Computed values

HISS gives a (001)-oriented surface of wolframite-type FeVO4 in P2/c, No. 13 (7.1 Å slab) (remark: not the ground state) an electron affinity (EA) of 5.26 eV.

HSE06 gives a (110)-oriented surface of tetragonal Fr4HfTe4 in I-42m, No. 121 (10.9 Å slab) an electron affinity (EA) of 1.77 eV.

HISS+SOC predicts that the (100) surface of InGa2P3 in C2 (11.8 Å film) has an electron affinity (EA) of 3.76 eV.

r2SCAN gives a (100)-oriented surface of tetragonal Al2BP2As in I-4m2, No. 119 (9.1 Å slab) an electron affinity (EA) of 5.03 eV.

HSE06 predicts that a (10-10)-oriented surface of rhombohedral ScGaN2 in R-3m, No. 166 (5.4 Å slab) has an electron affinity (EA) of 2.14 eV.

HSEsol predicts that a (11-20)-oriented surface of trigonal Hg2Zn2SeTe3 in P3m1, No. 156 (10.9 Å slab) has an electron affinity (EA) of 4.15 eV.

LDA predicts that a two-dimensional crystal of RhPCl2 (remark: doubtful) has an electron affinity (EA) of 5.30 eV.

HLE17 predicts that a two-dimensional crystal of triclinic VNICl3 in P-1, No. 2 (1 ML) has an electron affinity (EA) of 7.02 eV.

MS-B86bl gives a (100)-oriented surface of triclinic Sc3AuO6 in P-1, No. 2 (6.4 Å slab) an electron affinity (EA) of 3.10 eV.

HSE06 predicts that a sheet of Ga2TeS (remark: doubtful) has an electron affinity (EA) of 3.55 eV.

HSE06+D3 predicts that a two-dimensional crystal of rhombohedral MgS2C2O6F6 in R-3, No. 148 (1 ML) has an electron affinity (EA) of 0.57 eV.

r2SCAN gives a (110)-oriented surface of tetragonal Sr3BeN2O in P4/mmm, No. 123 (5.3 Å slab) an electron affinity (EA) of 1.59 eV.

HSE06 gives a (11-20)-oriented surface of trigonal Cs2PdTeO6 in P-3m1, No. 164 (6.4 Å slab) an electron affinity (EA) of 2.91 eV.

HLE16 predicts that the (100) surface of Zn5S3Se2 in Imm2 (7.7 Å film) has an electron affinity (EA) of 4.09 eV.

optB88-vdW gives the (100) surface of CaMgSi2P4 in I-4 (9.5 Å film) an electron affinity (EA) of 4.89 eV.

r2SCAN+D4 gives a (010)-oriented surface of orthorhombic Bi2O3 in Pbcn, No. 60 (5.2 Å slab) an electron affinity (EA) of 1.84 eV.

HLE16 gives a (100)-oriented surface of monoclinic MgCdZn4O6 in C2/m, No. 12 (6.5 Å slab) an electron affinity (EA) of 4.50 eV.

N12 predicts that a two-dimensional crystal of CdPSe2S has an electron affinity (EA) of 4.00 eV.

HSE06 gives the (11-20) surface of Ca2H3Br in P-3m1 (11.6 Å film) an electron affinity (EA) of 0.99 eV.

r2SCAN gives a (001)-oriented surface of tetragonal Li2O in P4_2/mnm, No. 136 (10.7 Å slab) an electron affinity (EA) of 1.45 eV.

mBEEF gives a (10-10)-oriented surface of trigonal Pb2CdSe3 in P-3m1, No. 164 (7.3 Å slab) an electron affinity (EA) of 4.00 eV.

GAM gives a (010)-oriented surface of monoclinic La4N2SSe2 in C2/m, No. 12 (4.0 Å slab) an electron affinity (EA) of 2.23 eV.

r2SCAN predicts that a (010)-oriented surface of monoclinic PbS in P2_1/m, No. 11 (4.0 Å slab) (remark: doubtful) has an electron affinity (EA) of 2.86 eV. As measured, PbS (Fm-3m) has an electron affinity of 4.6 eV (300 K).

WC gives a (010)-oriented surface of monoclinic ZnBi2F8 in C2/m, No. 12 (7.3 Å slab) an electron affinity (EA) of 3.16 eV.

LDA gives a (100)-oriented surface of monoclinic K2CdCl4 in C2/m, No. 12 (5.7 Å slab) an electron affinity (EA) of 2.56 eV.

PBEsol predicts that a (11-20)-oriented surface of hexagonal LiBC in P6_3/mmc, No. 194 (8.2 Å slab) has an electron affinity (EA) of 3.42 eV.

r2SCAN gives a (010)-oriented surface of monoclinic InGa3N2As2 in Cm, No. 8 (3.6 Å slab) an electron affinity (EA) of 3.34 eV.

PBEsol gives a (100)-oriented surface of tetragonal KMnCl3 in P4/mbm, No. 127 (3.4 Å slab) (remark: not the ground state) an electron affinity (EA) of 3.72 eV.

BEEF-vdW gives a (11-20)-oriented surface of rhombohedral Ga5N2P2Sb in R3m, No. 160 (7.3 Å slab) an electron affinity (EA) of 4.54 eV.

TM predicts that a (010)-oriented surface of orthorhombic TeO2 in Fdd2, No. 43 (10.6 Å slab) (remark: doubtful: the result may have an error that comes from the set-up or the analysis) has an electron affinity (EA) of 3.12 eV.

r2SCAN+D3(BJ) gives a two-dimensional crystal of monoclinic InSe2 in C2/m, No. 12 (2L) an electron affinity (EA) of 5.12 eV.

r2SCAN gives a (100)-oriented surface of tetragonal CaMgSb in I4/mmm, No. 139 (8.8 Å slab) an electron affinity (EA) of 3.64 eV.